Calculated properties

1. NiPS3 (001) covered by BaAg2 (011): r2SCAN+rVV10 (remark: this method failed a lab check: work of separation) work of separation (WoS) 0.845 J m-2
2. P42/mnm MoO2(101) on F-43m HoNiSb(110): r2SCAN+rVV10 with HSE06 band edges (remark: this method failed a lab check: a barrier's change between two metals on one substrate; 4f levels left out) Schottky barrier to the conduction band 0.309 eV, Schottky barrier to the valence band 0.105 eV
3. P-43m Cu3VSe4(110) on Cmc21 BaMgF4(010): r2SCAN+rVV10 with HSE06 band edges valence band step from the substrate to the film 5.46 eV, conduction band step from the substrate to the film -2.31 eV
4. NaCl (110) covered by HoRh (110): r2SCAN+rVV10 shortest nearest-neighbor distance across the interface 2.75 Å, interfacial dipole 1.28 eV
5. ZrS3 monolayer supported on Au (110): r2SCAN+rVV10 with HSE06 band edges (remark: this method failed a lab check: a barrier's change between two contacts, against spectra) Schottky barrier to the conduction band 0.105 eV, Schottky barrier to the valence band 1.92 eV
6. LiCl (100) covered by BaSe3 (001): r2SCAN+rVV10 work of separation (WoS) 0.176 J m-2, shortest nearest-neighbor distance across the interface 2.99 Å, interfacial dipole 0.0532 eV
7. ZnGa2O4 (111) covered by hexagonal MoTe2 (0001): r2SCAN+rVV10 work of separation (WoS) 0.775 J m-2, shortest nearest-neighbor distance across the interface 2.87 Å, interfacial dipole -0.729 eV
8. ZrSe2 (0001) covered by NdHg (110): r2SCAN+rVV10 shortest nearest-neighbor distance across the interface 2.85 Å, interfacial dipole -1.82 eV
9. TlI (001) covered by NaI (110): r2SCAN+rVV10 work of separation (WoS) 0.458 J m-2, shortest nearest-neighbor distance across the interface 3.05 Å, interfacial dipole -0.0391 eV
10. I41/amd Sn(110) on C2/c Cu6Sn5(001): r2SCAN+rVV10 work of separation (WoS) 1.48 J m-2, shortest nearest-neighbor distance across the interface 2.57 Å, contact potential difference (CPD) 0.0783 eV
11. Ba2SnO4 (001)/Ge (100) heterojunction, lattice match 4: r2SCAN+rVV10 with HSE06 band edges valence band step from the substrate to the film -2.93 eV, conduction band step from the substrate to the film 0.819 eV
12. CaHfO3/Ag0.5Na0.5TaO3 on KTaO3(001): a dielectric-dependent hybrid with spin–orbit coupling (remark: this method failed a lab check: barrier for electrons) conduction band step from the first layer to the second layer -2.39 eV